1. Ag2Ir3O8 [C2/m]: r2SCAN meta-GGA elastic constant (C46) -11.3 GPa